Calculated properties

r2SCAN gives Ti2MnFe (space group Fm-3m) a theoretical energy gap of 0.0 eV. r2SCAN gives triclinic Rb₃Rh₃Sn₄O₁₄ (space group P1, no. 1) a volumetric mass density of 5.26 g cm⁻³ and a cohesive energy of the solid of 4.57 eV per atom.